DFT results

## TiMn$_2$BaSi$_2$O$_{10}$ [P2$_1$/m]
r2SCAN+U results
electron effective mass: 4.60 electron masses